DFT results

According to HSE06, TiNbP<sub>2</sub> (space group P-3m1, #164) has a lowest zone-center optical phonon frequency (negative if imaginary) of 217.9 cm^-1.
According to r2SCAN+rVV10, Na<sub>3</sub>BrF<sub>2</sub> (space group P-3m1, #164) has a calculated direct band gap of 3.258 eV.
According to r2SCAN, Cu4Pt (space group C2/m) has a mean atomic volume of 12.3 Å^3/atom.
According to HSE06, ordered Cs<sub>0.5</sub>K<sub>0.25</sub>Rb<sub>0.25</sub>CaSb (space group I4mm, #107) has a calculated direct band gap of 2.244 eV.
At the LDA level, CMo<sub>2</sub> (space group P-3m1, #164) shows a mean density of states in a window of roughly ±0.4 eV centred on E<sub>F</sub> of 0.536 states/eV per atom.
At the r2SCAN level, ordered Mg<sub>0.2</sub>Zn<sub>0.8</sub>S (space group R3m, #160) shows a CBM effective mass of 0.21 m_e.
According to PBEsol, Sc<sub>2</sub>YAlN<sub>4</sub> (space group P3m1, #156) (lattice parameters set to Sc<sub>2</sub>InAlN<sub>4</sub> values) has a lowest zone-center optical phonon frequency (negative if imaginary) of 88.16 cm^-1, an average ε<sub>∞</sub> of 6.486, a static refractive index n(0) averaged over directions of 2.547 and a refractive index difference n<sub>e</sub> − n<sub>o</sub> of -0.035.
At the HSE06 level, Mg3Al3Sb3SO2 (space group Cm) (remark: doubtful: the cell's symmetry or starting geometry may have kept it from a lower structure) shows a mean density of states in a window of roughly ±0.4 eV centred on E<sub>F</sub> of 0.057 states/eV per atom.
According to rMGGAC, ordered Na<sub>0.5</sub>Li<sub>0.5</sub>InTe<sub>2</sub> (space group I-4, #82) has a calculated direct band gap of 2.571 eV.
At the PBEsol+DMFT level, Mn<sub>3</sub>FeAg<sub>2</sub>Al<sub>6</sub> (space group I4mm, #107) shows a long-time d-shell moment in the paramagnet (maximum over sites) of 2.174 μB and a largest instantaneous d-shell magnetic moment of 2.690 μB.
At the PET-OMat-S (machine-learned potential) level, MgCd2HgS4 (space group I-42m) (-1% biaxial strain in the (001) plane) shows an E(ε) − E(0) of 0.792 meV per atom and an average of the two in-plane principal stresses (tension taken as positive) of -0.498 GPa.
At the HSE06 level, Pt<sub>2</sub>Se<sub>2</sub>ClF<sub>3</sub> (space group P1, #1) (lattice parameters set to Pt<sub>2</sub>Te<sub>2</sub>ClF<sub>3</sub> values) shows a calculated direct band gap of 2.612 eV.
According to PBEsol, CaGaN (space group P4/nmm, #129) has a formation energy of -0.82 eV atom⁻¹.
At the MACE-MPA-0 (machine-learned potential) level, RbBeAs (space group P-6m2, #187) shows a VRH shear modulus G of 27.63 GPa, an E<sub>VRH</sub> of 68.27 GPa, an elastic stiffness coefficient c<sub>11</sub> of 108.2 GPa, an elastic stiffness coefficient c<sub>12</sub> of 28.53 GPa, an elastic stiffness coefficient c<sub>13</sub> of 15.84 GPa and an elastic stiffness coefficient c<sub>33</sub> of 65.34 GPa.
At the r2SCAN+D4 level, methane (CH<sub>4</sub>) (space group I-43m, #217) (remark: doubtful: the pseudopotential, basis or grid may have caused an error) shows a mean atomic volume of 8.9 Å^3/atom.
At the HSE06 level, Nb<sub>3</sub>Mo<sub>2</sub>Co (space group P4/mmm, #123) (remark: without LO-TO splitting) shows a highest phonon wavenumber at q = 0 (without LO–TO splitting) of 272 cm^-1.